First-principles data

crystal  space group  case  functional  workfunction [eV]
(100)-oriented NbWMo surface  C2/m  7.8 Å slab  r²SCAN  4.0